Calculated properties

DFT-LDA predicts that CaAl2Si2 (space group P-3m1) has a density of states N(E) averaged over approximately E_F ± 0.2 eV of 0.145 states/eV per atom.